DFT results

Crystal & Symmetry & Functional & Modulus of rigidity (G) [GPa] & Modulus of elasticity [GPa] & Poisson ratio (ν) & Theoretical density [g/cm3] & Hydrostatic bulk modulus [GPa] & Universal elastic anisotropy (A$_{U}$) \\
\hline
PtRhO$_{4}$ & #10 & r2SCAN meta-GGA & 97.3 & 256 & 0.31 & 9.48 & 222 & 2.5 \\
Mg$_{2}$Pd$_{3}$Sb$_{2}$ & #160 & r2SCAN meta-GGA & 30.2 & 82.3 & 0.36 & 7.74 & 98.3 & 1.4 \\
KLaGeS4 & P21 & r2SCAN+rVV10 & 14.8 & 37.0 & 0.25 & 3.43 & 24.2 & 0.68 \\
Ag$_{6}$AuSn & #25 & r2SCAN meta-GGA & 25.9 & 71.7 & 0.38 & 11.1 & 101 & 0.31 \\
SrZnIn$_{4}$ & #63 & r2SCAN meta-GGA & 14.7 & 39.7 & 0.35 & 6.59 & 43.6 & 1.6 \\
SrRhZn & #129 & r2SCAN meta-GGA & 23.4 & 58.3 & 0.24 & 6.00 & 32.9 & 1.4 \\
WRh & #51 & r2SCAN meta-GGA & 153 & 395 & 0.29 & 16.3 & 313 & 0.21 \\
WMo$_{2}$Al$_{8}$ & #12 & r2SCAN meta-GGA & 117 & 281 & 0.20 & 5.99 & 157 & 0.28 \\
KCr$_{5}$Te$_{8}$ & #12 & r2SCAN+rVV10 & 20.7 & 52.8 & 0.27 & 5.82 & 38.0 & 0.40 \\
V$_{4}$Mo$_{3}$Ru & #123 & r2SCAN meta-GGA & 101 & 266 & 0.32 & 8.77 & 249 & 0.57 \\
MoNiRhPt & #119 & r2SCAN meta-GGA & 127 & 331 & 0.30 & 13.7 & 282 & 0.65 \\
MnFeAl & #129 & r2SCAN meta-GGA & 56.6 & 144 & 0.28 & 5.70 & 105 & 3.3 \\
C$_{13}$H$_{7}$Cl$_{2}$FO$_{2}$ & #4 & r2SCAN+rVV10 & 4.9 & 12.8 & 0.32 & 1.70 & 11.5 & 3.6 \\
TiV$_{2}$Fe & #71 & r2SCAN meta-GGA & 91.5 & 238 & 0.30 & 6.57 & 199 & 0.36 \\
KLiCrO4 & Pna21 & r2SCAN meta-GGA & 16.8 & 42.5 & 0.27 & 2.60 & 30.8 & 0.18 \\
weberite-type Ag$_{2}$MgGaF$_{7}$ & - & r2SCAN meta-GGA & 30.7 & 82.1 & 0.34 & 5.19 & 82.2 & 0.13 \\
CsVOF3 & Pbam & r2SCAN+U & 17.9 & 45.5 & 0.27 & 4.13 & 29.6 & 1.7 \\
MnCrF4 & P21/c & r2SCAN+U & 26.3 & 71.2 & 0.36 & 3.88 & 80.7 & 3.3 \\
Sr3Fe2O5Br2 & I4/mmm & r2SCAN+U+rVV10 & 38.3 & 94.0 & 0.23 & 5.14 & 41.6 & 2.5 \\
Ag$_{2}$MgZr$_{2}$F$_{14}$ & #12 & r2SCAN meta-GGA & 30.8 & 81.5 & 0.32 & 4.20 & 72.5 & 5.5 \\
TiNbCuAu & #99 & r2SCAN meta-GGA & 52.9 & 144 & 0.36 & 10.5 & 172 & 3.2 \\
BaAuGe$_{3}$ & #107 & r2SCAN meta-GGA & 39.2 & 99.0 & 0.26 & 8.06 & 69.1 & 0.09 \\
Sc$_{3}$Mg$_{2}$Cu$_{3}$ & #71 & r2SCAN meta-GGA & 37.1 & 95.2 & 0.28 & 4.26 & 72.2 & 0.46 \\
olivine MgFeSiO$_{4}$ & - & r2SCAN+U & 68.3 & 175 & 0.28 & 3.83 & 133 & 0.26 \\